Simulation summary

compound  space group  method  mean plasma frequency [eV]
tetragonal OsSc₂Zn  P4/mmm, no. 123  r²SCAN, from the Fermi surface  4.74
rhombohedral GaLi₃Mg₄  R3̄m, no. 166  r²SCAN+rVV10, from the Fermi surface  5.68
orthorhombic Se₄Zr₃  Cmmm, no. 65  r²SCAN, from the Fermi surface  4.35
tetragonal AlMgSn  I4/mmm, no. 139  r²SCAN, from the Fermi surface  7.19